Simulation summary

crystal  symmetry  system  functional  remark  result
AuIn2  No. 225  silver on the indium site, 12.5% Ag  DFT (PBEsol)  -  density of states within about 0.4 eV of the Fermi energy 0.370 states/eV per atom
2H-tantalum disulfide  -  rhodium on the tantalum site, 1 in 8  HSE06+D3(BJ)  doubtful: the cells may differ in a second way, such as a distortion that only some of them made, so their differences needn't come from the stated change  density of states within about 0.4 eV of the Fermi energy 0.252 states/eV per atom
Sc4PtIn3  No. 123  neutral indium-on-platinum antisite, 32-atom cell  r2SCAN meta-GGA  -  density of states within about 0.4 eV of the Fermi energy 0.765 states/eV per atom
Ta7Cr  R-3m  neutral Ta vacancy (site 1 of 3), 32-atom cell  v2-sregTM  -  density of states within about 0.4 eV of the Fermi energy 1.188 states/eV per atom
Pt3Al  No. 140  germanium on the platinum site (site 1 of 2), 1 in 24  r2SCAN meta-GGA  -  density of states within about 0.4 eV of the Fermi energy 0.444 states/eV per atom
ZrW2MoN2  P4mm  B substituting for N (next to 1 Mo and 5 W), 6.25% B  HSE06 hybrid DFT  -  density of states within about 0.4 eV of the Fermi energy 0.414 states/eV per atom
monoclinic Nb6C5  C2/m  Cd substituting for Nb (site 2 of 2), 1 in 18  DFT (PBEsol)  -  density of states within about 0.4 eV of the Fermi energy 0.309 states/eV per atom
CrAu3  No. 139  -  r2SCAN meta-GGA  -  density of states within about 0.4 eV of the Fermi energy 0.272 states/eV per atom; largest on-site spin moment 3.924 μB